First-principles data

CaSi6N8 in Imm2, orthorhombic
functional: PET-MAD-S 1.6 (machine-learned potential)
E_f: -1.28 eV/atom